Calculated properties

Compound  Symmetry  Method  Result
rhombohedral As1 Hg1 P1  R3m  r2SCAN+rVV10  volume per atom 24.8 Å^3/atom
cubic B3 Ca4 Li1 N6  Im-3m  r²SCAN  enthalpy of formation -1.34 eV per atom
orthorhombic B2 C6 Ca1  Fmm2  r²SCAN  modulus of rigidity (G) 89 GPa; Young's modulus 220 GPa
orthorhombic Ag1 Ga2 Tb1  Cmcm  r²SCAN  volume per atom 19.3 Å^3/atom